First-principles data

tetragonal IrCoV<sub>2</sub>Si<sub>2</sub> (space group P-4m2, No. 115), uniaxially strained by +2% along [110] by DFT (PBEsol) -> strain energy 3.408 meV per atom, uniaxial stress (+ tensile, − compressive) 3.859 GPa
tetragonal K<sub>2</sub>TeBrCl<sub>5</sub> (space group I4mm, No. 107), uniaxially strained by +2.4% along [100] by PET-OMat-S (machine-learned potential) -> strain energy 0.669 meV per atom, uniaxial stress (+ tensile, − compressive) 0.262 GPa
cubic CoFeTaTi (space group F-43m, No. 216), ε<sub>biax</sub> = -3% in the (001) plane, all other strains zero by MACE-MPA-0 (machine-learned potential) -> strain energy 32.21 meV per atom, mean biaxial stress (tension positive) -13.17 GPa
In2Al2BP5 (space group Cm), +1.2% biaxial strain in the (010) plane by PET-MAD-S 1.6 (machine-learned potential) -> strain energy 3.331 meV per atom, mean biaxial stress (tension positive) 2.161 GPa